r2SCAN meta-GGA run on BaPt₄Ge₁₂(100) surface (space group Im-3, no. 204), terminated by half a plane of Pt over 4 Ge finished: WF = 4.39 eV
r2SCAN meta-GGA run on Ti6PdSb (space group Pm-3), (111) surface, ending in half a plane of Sb over 3 Ti finished: WF = 3.57 eV
r2SCAN meta-GGA run on BaPtP(111) surface (space group P2₁3, no. 198), terminated by half a plane of Ba over P finished: WF = 3.21 eV
r2SCAN meta-GGA run on Y₃Rh₂AgIn₃(11-21) surface (space group P-62m, no. 189), terminated by 2 Rh over 2 Y finished: WF = 3.72 eV
r2SCAN meta-GGA run on La₆Ir₂O(10-1) surface (space group P2₁/c, no. 14), terminated by O over Ir finished: WF = 2.90 eV
r2SCAN meta-GGA run on CoPdSb₂(0001) surface (space group P-3m1, no. 164), terminated by Sb over Co finished: WF = 4.63 eV
r2SCAN meta-GGA run on Ag2MnCr2Se6 (space group C2/m), (010) surface, ending in CrSe2 over Ag finished: WF = 5.17 eV
r2SCAN meta-GGA run on Y3Mg2RhIr2In (space group Amm2), (031) surface, ending in half a plane of Mg over 2 Y finished: WF = 2.85 eV
r2SCAN meta-GGA run on Cu₃AsSe₃S(20-1) surface (space group Cm, no. 8), terminated by AsSe₂ over Cu finished: WF = 5.51 eV
r2SCAN meta-GGA run on Sr10Al4Si6O (space group Immm), (011) surface, ending in half a plane of SrO over Si finished: WF = 2.90 eV
r2SCAN meta-GGA run on L21 Co₂MnGa(110) surface, terminated by Co₂MnGa over Co₂MnGa finished: WF = 4.71 eV
r²SCAN+rVV10 run on InSb₂Se₃(0001) surface (space group P-3m1, no. 164), terminated by Se over In finished: WF = 5.25 eV
r2SCAN meta-GGA run on CaY₄Ag₅(001) surface (space group P4/mmm, no. 123), terminated by half a plane of Ca over Ag finished: WF = 2.41 eV
r2SCAN meta-GGA run on IrIn₃(011) surface (space group Pnma, no. 62), terminated by In over Ir finished: WF = 3.87 eV
r²SCAN+rVV10 run on TaNiS₅(041) surface (space group Cmcm, no. 63), terminated by S over half a plane of Ni and S finished: WF = 5.73 eV
r2SCAN meta-GGA run on SrPd2Si2 (space group I4/mmm), (101) surface, ending in Sr over Pd finished: WF = 1.87 eV